Calculated properties

crystal  symmetry  theory  remark  average distance from the Sb site to the atoms in its nearest-neighbour shell [Å]
In2AlBSb4  Cm, no. 8  r2SCAN  doubtful: the result may have an error that comes from the set-up or the analysis  2.568